Calculated properties

Ba4SnS5 (I4/mmm) was studied in a calculation of effective masses (r2SCAN on HSE06's structure, without spin-orbit coupling), where its direction-averaged hole mass equals 0.30 mₑ, its electron effective mass for density of states calculations equals 0.94 mₑ, its electron effective mass in the lightest direction equals 0.17 mₑ, its vertical energy gap from the conduction band edge to the next band up equals 0.94 eV, its m*_DOS,h equals 1.02 mₑ and its smallest principal effective mass of holes equals 0.20 mₑ.